## Wulff-shaped particle of cubic P-43m HfO2, bare, from bulk and surface energies alone
r²SCAN+rVV10 results
remark: this method missed its lab check; rests on films that keep their phase only while their symmetry is held; rough under about 2 nm
equivalent sphere diameter below which it is more stable than the monoclinic (P21/c) phase (at that phase's density): 1.3 nm

## alpha-alumina (space group R-3c), Pt atom occupying an Al lattice site (Pt_Al), in the q = +1 charge state
r2SCAN meta-GGA results
Pt displacement from the ideal lattice site: 0.07 Å

## the aqueous cleavage of the Si-Si bond of SiH(GeH3)(SiH3)-SiH3 (a cluster model of SiGe) by F⁻, 3 further explicit waters, etchant at 1 mol/L, associative path
r²SCAN-D4/SMD//B3LYP-D4 results
remark: this method missed its lab check
reactant-complex free energy at 25 °C, referenced to the free reactants: 36.5 kJ mol⁻¹
activation free energy from the separated reactants to the first transition state (Si–F bond formation) at 25 °C: 55.7 kJ mol⁻¹
relative free energy ΔG of the adduct IM1 at 25 °C (separated reactants taken as zero): 48.8 kJ mol⁻¹
ΔG of the second intermediate vs. separated reactants (bond broken, new group bound to the center, 25 °C): 109.6 kJ mol⁻¹
Gibbs free energy of TS3 (Si–O bond formation with H transfer) relative to the separated reactants at 25 °C: 111.9 kJ mol⁻¹
Gibbs free energy of the product complex relative to the separated reactants at 25 °C: -13.3 kJ mol⁻¹

## ZnMe2 adsorbed on α-cristobalite SiO2(101) with 4.9 single silanols per nm², coverage 0.61 × 10¹⁴ cm⁻², molecular state
RPBE-D3//r²SCAN+rVV10 results
remark: the same calculation in r2SCAN+rVV10 missed its lab check
ΔE_ads (negative means binding): -0.43 eV

## β-Si3N4(0001) functionalized with Si-H (6.0 nm⁻²) and NH (6.0 nm⁻²), reaction RuO4 → RuO4(H)* (in which the surface's Si-H bond parts, with what it took from the surface in brackets), A = 1.50 nm², P = 10 Pa
transition-state theory on optB88-vdW//r²SCAN+rVV10 results
remark: r2SCAN+rVV10 missed its lab check on sticking probabilities; an electron probably moves on adsorption; the path was followed in a higher electronic state; with estimated vibrations
base-10 logarithm of the unimolecular rate constant from the adsorbed state in s⁻¹ at 250 °C: 8.9

## diamond cubic Si (space group Fd-3m), interstitial Tc, charge -1, spin 1, about Td symmetry, nucleus: Si with 4 Si at 2.35 to 2.36 Å, 8.17 Å from the atom with the most spin, mean of 12 alike
DD-PBE0 on HSE06 geometries results
remark: sensitive to the k-mesh; the isotropic part lacks core polarization
isotropic hyperfine interaction with the ²⁹Si nucleus: -2.95 MHz
anisotropic ²⁹Si hyperfine constant b (A∥ = a + 2b): -0.22 MHz

## C (space group Fd-3m), Be on C's site
r²SCAN with HSE06 band edges results
remark: an unsure finite-size correction; the host's gap may be too narrow
E(2-/1-) - E_VBM: 2.38 eV
E_CBM - E(2-/1-): 2.92 eV

## Ru2 Sc1 (space group P63/mmc), geometry optimized at the r²SCAN level
HSE06 + Boltzmann transport with a constant mean free path results
remark: the same calculation in r2SCAN missed its lab check; so anisotropic that a polycrystal's value can lie far from the mean
effective carrier density derived from the magnitude of the averaged Hall coefficient at 295 K: 9.52 ×10²² cm⁻³
295 K Hall mobility per nm of MFP: 0.595 cm2/V·s

## polar Pca2₁ phase of Hf0.5Zr0.5O2 with 3.12 cat.% Ba and compensating vacancies on 1.56% of O sites, (001) film, -3% biaxial strain, Zr16Hf15BaO63 SQS cell, single domain, axis 1 = long axis, axis 3 ∥ P (fluorite reference)
r2SCAN meta-GGA results
remark: not checked against measurements; functionals disagree widely
effective thin-film piezoelectric coefficient d33,f (substrate-clamped, along the surface normal): -1.11 pm/V

## aqueous [Ta(O2)2(OH)3]²⁻, distorted pentagonal bipyramidal, singlet, ligand bound by 4 O; ligand, in any protonation state: peroxide
ωB97M-V/SMD//B3LYP-D4 with no outer waters results
HOMO level: -8.767 eV
lowest unoccupied MO energy (orbital may be spatially diffuse): 1.001 eV
ΔG_solv (implicit solvent): -904.9 kJ mol⁻¹
dipole moment μ about the centre of mass: 4.78 D

## MoOI3* → MoI3* + O* on the Si-terminated Mo3Si(110) surface
RPBE//rev-vdW-DF2 results
forward activation barrier from the adsorbed reactant: 0.47 eV

## In interstitial in a-Ta36Si14N50, relaxed from the largest voids, site-averaged
r2SCAN meta-GGA results
remark: this method missed its lab check; a learned potential made the glass; other atoms move most in some hops; the glass settled further at some sites; single hops understate the barrier to diffusion
lowest single-hop migration barrier: 1.92 eV
E_sol at the TS of the minimum-barrier hop (vs. bulk In): 3.51 eV